We ran r2SCAN meta-GGA on an O atom (bonded to 2 Ga and 1 Zn; 3.87 Å from the defect) at an O vacancy (charge 0; the missing O was bonded to 1 In, 1 Ga and 1 Zn; nearest metals Zn at 2.2 Å, In at 2.2 Å, Ga at 2.6 Å, Zn at 3.2 Å and Zn at 3.3 Å) in amorphous InGaZnO4 of low density (5.53 g/cm³) (remark: not checked against measurements; a learned potential made the glass; it may ionize in a larger cell; with the core hole its sign may differ) and found that its initial-state O 1s binding-energy shift (relative to its element's mean in the defect-free film) is 0.07 eV and its initial-state O 1s binding-energy shift (relative to the same atom without the defect) is -0.14 eV.